Calculated properties

Compound & Symmetry & System & Method & Remark & Net spin moment of the cell [μB] & Largest spin moment on one atom [μB] \\
\hline
In3Ga2Al3As8 & P222 & neutral As vacancy (next to 2 Al, 1 Ga and 1 In), 32-atom cell & HSE06 & doubtful & 0.000 & 0.000 \\